Computed values

crystal	space group	case	theory	remark	result
Li2MnSnSe4	I-4	-1.5% biaxial strain in the (110) plane	PET-OMat-S (machine-learned potential)	-	E_strained − E_unstrained 1.836 meV atom⁻¹; average in-plane stress (tensile positive) -0.773 GPa
LiNbO2	P63/mmc	-1.5% uniaxial strain along [1-100]	PET-OMAD-S (machine-learned potential)	-	E_strained − E_unstrained 2.448 meV atom⁻¹; uniaxial tensile stress (negative in compression) -5.615 GPa
TiNbN2	P4/mmm	-1.6% biaxial strain in the (001) plane	mBEEF	doubtful	E_strained − E_unstrained 11.73 meV atom⁻¹
Fe2Ni7	P-62m	-2.4% biaxial strain in the (10-10) plane	EAM (force field)	-	E_strained − E_unstrained 15.62 meV atom⁻¹; average in-plane stress (tensile positive) -10.36 GPa
Ti3VN4	Cmmm	-1.5% biaxial strain in the (001) plane	PET-OMAD-S (machine-learned potential)	-	E_strained − E_unstrained 6.590 meV atom⁻¹; average in-plane stress (tensile positive) -7.869 GPa
CsNpCuS3	Cmcm	+3% uniaxial strain along [010], other dimensions held	CHGNet 0.3.0 (machine-learned potential)	-	E_strained − E_unstrained 1.865 meV atom⁻¹; uniaxial tensile stress (negative in compression) 0.782 GPa
Cu2CdO4	I41/a	-1.5% biaxial strain in the (001) plane	MACE-MPA-0 (machine-learned potential)	-	E_strained − E_unstrained 3.039 meV atom⁻¹; average in-plane stress (tensile positive) -2.979 GPa
SiP2O7	P63/m	-2% biaxial strain in the (0001) plane	MACE-MPA-0 (machine-learned potential)	-	E_strained − E_unstrained 4.513 meV atom⁻¹; average in-plane stress (tensile positive) -3.129 GPa
Pb3SnMgTe5	R3m	-3% uniaxial strain along [11-20]	PET-OMAD-S (machine-learned potential)	-	E_strained − E_unstrained 3.268 meV atom⁻¹; uniaxial tensile stress (negative in compression) -1.098 GPa
IrRu7	Fm-3m	+0.75% shear strain between [110] and [001]	GFN1-xTB (tight binding)	-	E_strained − E_unstrained 0.457 meV atom⁻¹; shearing stress (τ) 1.424 GPa
C6H4F8N2O6	P-1	+1.6% biaxial strain in the (100) plane, other dimensions held	r2SCAN+rVV10	-	E_strained − E_unstrained 0.508 meV atom⁻¹; average in-plane stress (tensile positive) 0.471 GPa
Co8Fe4AlSi3	Pm-3m	+3% biaxial strain in the (001) plane	PET-OMat-S (machine-learned potential)	-	E_strained − E_unstrained 12.81 meV atom⁻¹; average in-plane stress (tensile positive) 6.526 GPa
RuCo6Ag3	P3m1	+3.6% uniaxial strain along [1-100], other dimensions held	MACE-MPA-0 (machine-learned potential)	-	E_strained − E_unstrained 13.75 meV atom⁻¹; uniaxial tensile stress (negative in compression) 8.511 GPa
C5N4	R3c	+4.5% shear strain between [1-100] and [11-20]	rev-vdW-DF2	-	E_strained − E_unstrained 0.818 meV atom⁻¹; shearing stress (τ) 0.405 GPa
SbGaO2Se	P4mm	+1.5% biaxial strain in the (001) plane, other dimensions held	PBEsol+D3(BJ)	-	E_strained − E_unstrained 6.766 meV atom⁻¹; average in-plane stress (tensile positive) 4.330 GPa
BaRhSi	P213	-3% biaxial strain in the (110) plane	r2SCAN	doubtful	E_strained − E_unstrained 11.14 meV atom⁻¹